Calculated properties

Task: estimate the r2SCAN on r2SCAN+rVV10 geometries result for a surface Ga atom (bonded to 3 O, and to 2 F of the adsorbate; 0.1 Å above the adsorbate-free surface's top heavy atom) beside reacted MoF6 (split into F4Mo (on Ga and O) and 2 × F (on Ga)) on bare β-Ga2O3 (010) surface (surface coverage 0.73 nm⁻²) (remark: the surface is metastable, as it has a lower form; other products may be lower).
Answer: net Bader charge of the gallium atom in the ground state 2.00 e and Ga Bader charge (core-hole state, incl. hole charge) 2.40 e